Formula; System; Theory; Remark; Result
heavily Nb-doped ZnO (P6₃mc) at a doping level of 5.9×10²⁰ cm⁻³ (1.39% of Zn replaced); neutral dopant array, unrelaxed cell (undoped r2SCAN lattice), site symmetry m, SOC off; LAK on r2SCAN geometries; "not checked against measurements; another form is close in energy, and other methods may prefer it"; "net magnetisation per impurity atom 1.07 μB; magnetic moment of the niobium atom 0.80 μB; spin moment on the atoms adjacent to Nb 0.05 μB"
Zn2SnO4 (P4122) with W on 12.5% of the Sn sites (1.5×10²¹ cm⁻³); periodic array of neutral dopants, at the undoped r2SCAN lattice, no spin-orbit coupling; TASK on r2SCAN geometries; not checked against measurements; "net magnetisation per impurity atom 2 μB; magnetic moment of the tungsten atom 1.66 μB; spin moment on the atoms adjacent to W -0.06 μB"
heavily copper-doped ZnSe (F-43m, 1.4×10²¹ dopant atoms/cm³ on 6.25% of the zinc sites); non-SOC calculation, ordered array of neutral impurities, host at its undoped r2SCAN lattice constants; HSE06 on r2SCAN geometries; "not checked against measurements; unreliable, as the coarse k-mesh may polarize the carriers falsely"; "net magnetisation per impurity atom 1 μB; magnetic moment of the copper atom 0.22 μB; spin moment on the atoms adjacent to Cu 0.32 μB"
WS₂ (2H polytype, P63/mmc) containing 7.7×10²⁰ Ge atoms per cm³ on 2.08% of its S lattice sites; bulk layered material, dopants in the neutral charge state, periodically repeated, pristine-host r2SCAN+rVV10 cell, 3m point symmetry at the dopant site, without SOC; LAK on r2SCAN+rVV10 geometries; "not checked against measurements; another form is close in energy, and other methods may prefer it"; "net magnetisation per impurity atom 2 μB; magnetic moment of the germanium atom 0.28 μB; spin moment on the atoms adjacent to Ge 0.90 μB"
P63mc AlN containing 1.3×10²¹ cm⁻³ of S_N substitutional defects (2.78% of N sites); neutral dopant array, unrelaxed cell (undoped r2SCAN lattice), site symmetry m, SOC off; LAK on r2SCAN geometries; not checked against measurements; "net magnetisation per impurity atom 1 μB; magnetic moment of the sulfur atom 0.00 μB; spin moment on the atoms adjacent to S 0.12 μB"